DFT results

r²SCAN gives neutral V_Hf (7-fold site) in a sheet of Hf₂S₃Te₃ (32-atom simulation cell, biaxially strained in-plane by +1%) an electron work function of 4.84 eV. GGA-PBE gives a half-Heusler niobium iron antimonide(110) slab (16.8 Å slab) (remark: doubtful) an electron work function of 4.08 eV. r2SCAN+rVV10 predicts that a fcc iridium(110) slab (16.3 Å slab) has an electron work function of 5.04 eV. As measured, it has a work function of 5.42 eV (fcc, single crystal, (110) face, field emission retarding potential). GGA-PBEsol gives a GeSiW(100) slab [I4mm] (6.5 Å slab) an electron work function of 4.91 eV.